{"compound": "Si₄₄N₆₂H₂₆ supercell representing amorphous SiN:H with 20 at% H", "system": "reaction Si-N + H2 → Si-H + H-N of one molecule with one Si-N bond, one 1.78 Å bond screened for low product energy, nearest neighbours 4 N for the attacked Si and 3 Si for the leaving N, whose remaining bonds lie 124° and 124° from this one", "method": "r²SCAN+rVV10", "remark": "this method missed its lab check on reaction energies; the glass is a bond-switching model", "free energy of reaction (each gas at 1 bar, 25 °C) [eV]": -0.10, "free energy of reaction (each gas at 1 bar, 400 °C) [eV]": 0.41, "free energy of reaction (each gas at 1 bar, 900 °C) [eV]": 1.09}
{"compound": "non-crystalline SiCN hydrogenated to 39 at.% H (cell formula Si₃₆N₂₂C₂₈H₅₄)", "system": "reaction Si-N + H2S → Si-SH + H-N of one molecule with one Si-N bond, single 1.71 Å bond chosen for low ETS, 4 N around the attacked Si, 1 H and 2 Si around the leaving N, whose other bonds make 112° and 127° with this one", "method": "r²SCAN+rVV10", "remark": "this method missed its lab check on reaction energies; the glass is a bond-switching model; the attacked bond doesn't fully break; the product is barely a minimum", "free energy of reaction (each gas at 1 bar, 25 °C) [eV]": 0.78, "free energy of reaction (each gas at 1 bar, 400 °C) [eV]": 1.39, "free energy of reaction (each gas at 1 bar, 900 °C) [eV]": 2.17}
{"compound": "methyl-terminated OSG (SiCOH) with Me/Si ≈ 0.33 (Si₃₀C₁₀O₅₅H₃₀ cell)", "system": "reaction Si-O + NH3 → Si-NH2 + H-O of one molecule with one Si-O bond, single 1.63 Å bond picked for low TS energy, attacked Si 4-fold coordinated by O, leaving O 2-fold coordinated by Si, bond angle at that O 126°", "method": "r²SCAN+rVV10", "remark": "this method missed its lab check on reaction energies; the glass is a bond-switching model", "free energy of reaction (each gas at 1 bar, 25 °C) [eV]": 0.76, "free energy of reaction (each gas at 1 bar, 400 °C) [eV]": 1.37, "free energy of reaction (each gas at 1 bar, 900 °C) [eV]": 2.14}
{"compound": "a-Si:H (10% H, H₁₂Si₁₀₈ cell)", "system": "reaction Si-H + H2 → Si-H + H2 of one molecule with one Si-H bond, at one 1.49 Å bond picked for a low transition state, with the attacked Si bonded to 2 H and 2 Si, and the leaving H to 1 Si", "method": "r²SCAN+rVV10", "remark": "this method missed its lab check on reaction energies; a learned potential made the glass; some cells of the glass have a lower form; an exchange, so it measures only a rearrangement of the glass", "free energy of reaction (each gas at 1 bar, with the by-product removed to the gas, 25 °C) [eV]": 0.00, "free energy of reaction (each gas at 1 bar, with the by-product removed to the gas, 400 °C) [eV]": 0.00, "free energy of reaction (each gas at 1 bar, with the by-product removed to the gas, 900 °C) [eV]": 0.00}
{"compound": "H-containing amorphous SiOCN (11 at.% H, simulated as Si₄₀O₄₀N₁₈C₁₀H₁₄)", "system": "reaction Si-C + NH3 → Si-NH2 + H-C of one molecule with one Si-C bond, at one 1.89 Å bond picked for a low transition state, with the attacked Si bonded to 2 O, 1 N and 1 C, and the leaving C to 2 H and 2 Si at angles of 101°, 111° and 118° to the bond", "method": "r²SCAN+rVV10", "remark": "this method missed its lab check on reaction energies; the glass is a bond-switching model", "free energy of reaction (each gas at 1 bar, 25 °C) [eV]": -0.47, "free energy of reaction (each gas at 1 bar, 400 °C) [eV]": 0.13, "free energy of reaction (each gas at 1 bar, 900 °C) [eV]": 0.89}
{"compound": "amorphous Si₄₄O₆₆ (SiOₓ, x = 1.5)", "system": "reaction Si-O + HF → Si-F + H-O of one molecule with one Si-O bond, attack on Si bonded to 4 O, cleaving one typical 1.64 Å bond to O that bridges 2 Si at 124°", "method": "r²SCAN+rVV10", "remark": "this method missed its lab check on reaction energies; the glass is a bond-switching model", "free energy of reaction (each gas at 1 bar, 25 °C) [eV]": 0.74, "free energy of reaction (each gas at 1 bar, 400 °C) [eV]": 1.29, "free energy of reaction (each gas at 1 bar, 900 °C) [eV]": 1.99}
{"compound": "Si₅₂N₅₆H₁₆ supercell representing Si-rich amorphous SiN:H with 13 at% H", "system": "reaction Si-Si + HF → Si-F + H-Si of one molecule with one Si-Si bond, at one 2.56 Å bond picked for a low transition state, with the attacked Si bonded to 1 H, 2 N and 1 Si, and the leaving Si to 1 N and 3 Si at angles of 89°, 118° and 126° to the bond", "method": "r²SCAN+rVV10", "remark": "this method missed its lab check on reaction energies; the glass is a bond-switching model", "free energy of reaction (each gas at 1 bar, 25 °C) [eV]": -0.61, "free energy of reaction (each gas at 1 bar, 400 °C) [eV]": -0.03, "free energy of reaction (each gas at 1 bar, 900 °C) [eV]": 0.72}
{"compound": "amorphous phase of Si₄O₅N₂", "system": "reaction Si-N + NH3 → Si-NH2 + H-N of one molecule with one Si-N bond, cleavage of one 1.81 Å bond selected for a low-lying TS, attacked Si coordinated to 2 O and 2 N, departing N to 3 Si at 86° and 150° relative to the cleaved bond", "method": "r²SCAN+rVV10", "remark": "this method missed its lab check on reaction energies; a learned potential made the glass", "free energy of reaction (each gas at 1 bar, 25 °C) [eV]": 0.15, "free energy of reaction (each gas at 1 bar, 400 °C) [eV]": 0.76, "free energy of reaction (each gas at 1 bar, 900 °C) [eV]": 1.52}
{"compound": "carbon-doped oxide (SiCOH) with two CH3 for every three Si (amorphous Si₂₇C₁₈O₄₅H₅₄ model)", "system": "reaction Si-CH3 + NH3 → Si-NH2 + CH4 of one molecule with one Si-CH3 bond, scission of a representative 1.83 Å bond, with 3 O and 1 C around the attacked silicon and 3 H and 1 Si around the leaving carbon, whose other bonds lie 108°, 111° and 113° from it", "method": "r²SCAN+rVV10", "remark": "this method missed its lab check on reaction energies; the glass is a bond-switching model", "free energy of reaction (each gas at 1 bar, with the by-product removed to the gas, 25 °C) [eV]": -0.76, "free energy of reaction (each gas at 1 bar, with the by-product removed to the gas, 400 °C) [eV]": -0.72, "free energy of reaction (each gas at 1 bar, with the by-product removed to the gas, 900 °C) [eV]": -0.66}
{"compound": "borophosphosilicate glass with three B and two P to 14 Si (modelled as Si28B6P4O75)", "system": "reaction B-O + NH3 → B-NH2 + H-O of one molecule with one B-O bond, at one 1.38 Å bond picked for a low transition state, with the attacked B bonded to 3 O, and the leaving O to 1 B and 1 P at an angle of 140° to the bond", "method": "r²SCAN+rVV10", "remark": "this method missed its lab check on reaction energies; the glass is a bond-switching model; other bonds change too", "free energy of reaction (each gas at 1 bar, 25 °C) [eV]": 0.43, "free energy of reaction (each gas at 1 bar, 400 °C) [eV]": 1.04, "free energy of reaction (each gas at 1 bar, 900 °C) [eV]": 1.80}
{"compound": "amorphous phase of Si₂N₂O", "system": "reaction Si-O + NH3 → Si-NH2 + H-O of one molecule with one Si-O bond, attack on Si bonded to 1 O and 3 N, cleaving one typical 1.64 Å bond to O that bridges 2 Si at 114°", "method": "r²SCAN+rVV10", "remark": "this method missed its lab check on reaction energies; a learned potential made the glass; other bonds change too; the attacked bond doesn't fully break", "free energy of reaction (each gas at 1 bar, 25 °C) [eV]": 2.06, "free energy of reaction (each gas at 1 bar, 400 °C) [eV]": 2.75, "free energy of reaction (each gas at 1 bar, 900 °C) [eV]": 3.62}
{"compound": "Si₃₂C₁₆O₄₈H₃₂ model of organosilicate glass (SiCOH) in which one bridge in four is CH₂", "system": "reaction Si-O + H2O → Si-OH + H-O of one molecule with one Si-O bond, attack on Si bonded to 4 O, cleaving one 1.62 Å bond to O that bridges 2 Si at 162°, site chosen for low product energy", "method": "r²SCAN+rVV10", "remark": "this method missed its lab check on reaction energies; the glass is a bond-switching model", "free energy of reaction (each gas at 1 bar, 25 °C) [eV]": 0.12, "free energy of reaction (each gas at 1 bar, 400 °C) [eV]": 0.74, "free energy of reaction (each gas at 1 bar, 900 °C) [eV]": 1.53}
{"compound": "Si₂₂C₂₂O₃₃H₆₆ model of organosilicate glass (SiCOH) with a methyl-to-silicon ratio of 1", "system": "reaction Si-CH3 + H2O → Si-OH + CH4 of one molecule with one Si-CH3 bond, scission of a representative 1.84 Å bond, with 3 O and 1 C around the attacked silicon and 3 H and 1 Si around the leaving carbon, whose other bonds lie 109°, 111° and 113° from it", "method": "r²SCAN+rVV10", "remark": "this method missed its lab check on reaction energies; the glass is a bond-switching model", "free energy of reaction (each gas at 1 bar, with the by-product removed to the gas, 25 °C) [eV]": -1.16, "free energy of reaction (each gas at 1 bar, with the by-product removed to the gas, 400 °C) [eV]": -1.11, "free energy of reaction (each gas at 1 bar, with the by-product removed to the gas, 900 °C) [eV]": -1.05}
{"compound": "amorphous Zr2Al2O7", "system": "reaction Al-O + NH3 → Al-NH2 + H-O of one molecule with one Al-O bond, at one 1.85 Å bond picked as typical, with the attacked Al bonded to 6 O, and the leaving O to 2 Al and 1 Zr at angles of 111° and 114° to the bond", "method": "r²SCAN+rVV10", "remark": "this method missed its lab check on reaction energies; a learned potential made the glass; other bonds change too; the search is unsure in glasses with a metal; the attacked bond doesn't fully break", "free energy of reaction (each gas at 1 bar, 25 °C) [eV]": 2.05, "free energy of reaction (each gas at 1 bar, 400 °C) [eV]": 2.74, "free energy of reaction (each gas at 1 bar, 900 °C) [eV]": 3.63}
{"compound": "amorphous phase of AlN", "system": "reaction Al-N + HCl → Al-Cl + H-N of one molecule with one Al-N bond, at one representative 1.9 Å Al–N bond, attacked Al coordinated by 4 N, leaving N by 4 Al at 112°, 116° and 121° to that bond", "method": "r²SCAN+rVV10", "remark": "this method missed its lab check on reaction energies; a learned potential made the glass; other bonds change too; the search is unsure in glasses with a metal; the molecule falls apart with no barrier; the attacked bond doesn't fully break", "free energy of reaction (each gas at 1 bar, 25 °C) [eV]": 3.18, "free energy of reaction (each gas at 1 bar, 400 °C) [eV]": 3.81, "free energy of reaction (each gas at 1 bar, 900 °C) [eV]": 4.63}
{"compound": "amorphous Al2O3", "system": "reaction Al-O + HF → Al-F + H-O of one molecule with one Al-O bond, at one 1.74 Å bond picked as typical, with the attacked Al bonded to 4 O, and the leaving O to 3 Al at angles of 114° and 116° to the bond", "method": "r²SCAN+rVV10", "remark": "this method missed its lab check on reaction energies; a learned potential made the glass; other bonds change too; the search is unsure in glasses with a metal; the molecule splits at another bond first; the attacked bond doesn't fully break", "free energy of reaction (each gas at 1 bar, 25 °C) [eV]": 0.89, "free energy of reaction (each gas at 1 bar, 400 °C) [eV]": 1.48, "free energy of reaction (each gas at 1 bar, 900 °C) [eV]": 2.25}
{"compound": "hydrogenated amorphous SiC with 42 atomic percent hydrogen (simulated as Si₄₀C₄₄H₆₀)", "system": "reaction Si-H + HF → Si-F + H2 of one molecule with one Si-H bond, attack at Si bearing 2 H and 2 C, leaving H attached to 1 Si, one 1.49 Å bond chosen as representative", "method": "r²SCAN+rVV10", "remark": "this method missed its lab check on reaction energies; the glass is a bond-switching model", "free energy of reaction (each gas at 1 bar, with the by-product removed to the gas, 25 °C) [eV]": -1.37, "free energy of reaction (each gas at 1 bar, with the by-product removed to the gas, 400 °C) [eV]": -1.29, "free energy of reaction (each gas at 1 bar, with the by-product removed to the gas, 900 °C) [eV]": -1.20}
{"compound": "amorphous phase of Hf₂Si₂O₅N₂", "system": "reaction Si-N + NH3 → Si-NH2 + H-N of one molecule with one Si-N bond, one representative 1.69 Å bond, attacked Si coordinated by 2 O and 2 N, leaving N by 3 Si at 120° and 151° to that bond", "method": "r²SCAN+rVV10", "remark": "this method missed its lab check on reaction energies; a learned potential made the glass; other bonds change too; the search is unsure in glasses with a metal; the attacked bond doesn't fully break", "free energy of reaction (each gas at 1 bar, 25 °C) [eV]": 2.05, "free energy of reaction (each gas at 1 bar, 400 °C) [eV]": 2.76, "free energy of reaction (each gas at 1 bar, 900 °C) [eV]": 3.66}
{"compound": "amorphous SiBCN network in which 8% of the atoms are hydrogen (simulation cell Si28B24N54C8H10)", "system": "reaction B-N + NH3 → B-NH2 + H-N of one molecule with one B-N bond, scission of a representative 1.45 Å B–N bond, attacked B attached to 2 N and 1 C, leaving-group N to 1 B and 2 Si at 104° and 116° relative to the scissile bond", "method": "r²SCAN+rVV10", "remark": "this method missed its lab check on reaction energies; the glass is a bond-switching model; other bonds change too; this glass's gap and easiest reactions may be those of defects; the attacked bond doesn't fully break", "free energy of reaction (each gas at 1 bar, 25 °C) [eV]": 0.84, "free energy of reaction (each gas at 1 bar, 400 °C) [eV]": 1.55, "free energy of reaction (each gas at 1 bar, 900 °C) [eV]": 2.45}
{"compound": "amorphous ZrO2", "system": "reaction Zr-O + H2O → Zr-OH + H-O of one molecule with one Zr-O bond, at one 1.96 Å bond picked for a low product, with the attacked Zr bonded to 6 O, and the leaving O to 2 Zr at an angle of 146° to the bond", "method": "r²SCAN+rVV10", "remark": "this method missed its lab check on reaction energies; a learned potential made the glass; other bonds change too; the search is unsure in glasses with a metal; the attacked bond doesn't fully break", "free energy of reaction (each gas at 1 bar, 25 °C) [eV]": -0.68, "free energy of reaction (each gas at 1 bar, 400 °C) [eV]": -0.01, "free energy of reaction (each gas at 1 bar, 900 °C) [eV]": 0.84}
{"compound": "P-doped amorphous SiO2 (PSG) with eight Si atoms for every P atom (simulation cell Si₃₂P₄O₇₄)", "system": "reaction P-O + NH3 → P-NH2 + H-O of one molecule with one P-O bond, attack on P in one PO4 unit, breaking a representative 1.55 Å bond to the O that bridges 1 P and 1 Si at 147°", "method": "r²SCAN+rVV10", "remark": "this method missed its lab check on reaction energies; the glass is a bond-switching model", "free energy of reaction (each gas at 1 bar, 25 °C) [eV]": 1.11, "free energy of reaction (each gas at 1 bar, 400 °C) [eV]": 1.75, "free energy of reaction (each gas at 1 bar, 900 °C) [eV]": 2.54}
{"compound": "amorphous phase of InGaZnO₄", "system": "reaction Zn-O + H2O → Zn-OH + H-O of one molecule with one Zn-O bond, at one 1.99 Å bond picked for a low product, with the attacked Zn bonded to 4 O, and the leaving O to 1 Ga, 1 Zn and 1 In at angles of 100° and 116° to the bond", "method": "r²SCAN+rVV10", "remark": "this method missed its lab check on reaction energies; a learned potential made the glass; other bonds change too; the search is unsure in glasses with a metal; the molecule falls apart with no barrier; includes a lasting rearrangement of the glass", "free energy of reaction (each gas at 1 bar, 25 °C) [eV]": -0.08, "free energy of reaction (each gas at 1 bar, 400 °C) [eV]": 0.59, "free energy of reaction (each gas at 1 bar, 900 °C) [eV]": 1.44}
{"compound": "amorphous HfO2", "system": "reaction Hf-O + CH3OH → Hf-OCH3 + H-O of one molecule with one Hf-O bond, at one 2.2 Å bond picked as typical, with the attacked Hf bonded to 8 O, and the leaving O to 3 Hf at angles of 103° and 144° to the bond", "method": "r²SCAN+rVV10", "remark": "this method missed its lab check on reaction energies; a learned potential made the glass; other bonds change too; the search is unsure in glasses with a metal; the attacked bond doesn't fully break", "free energy of reaction (each gas at 1 bar, 25 °C) [eV]": 3.87, "free energy of reaction (each gas at 1 bar, 400 °C) [eV]": 4.65, "free energy of reaction (each gas at 1 bar, 900 °C) [eV]": 5.66}
{"compound": "amorphous phase of CaMgSi₂O₆", "system": "reaction Si-O + H2O → Si-OH + H-O of one molecule with one Si-O bond, reaction at Si in 4-fold O coordination, cleaving a representative 1.59 Å bond to O that is linked to 1 Si and 2 Ca at 129° and 130° to the cleaved bond", "method": "r²SCAN+rVV10", "remark": "this method missed its lab check on reaction energies; a learned potential made the glass; other bonds change too; the search is unsure in glasses with a metal; the attacked bond doesn't fully break", "free energy of reaction (each gas at 1 bar, 25 °C) [eV]": 0.93, "free energy of reaction (each gas at 1 bar, 400 °C) [eV]": 1.61, "free energy of reaction (each gas at 1 bar, 900 °C) [eV]": 2.48}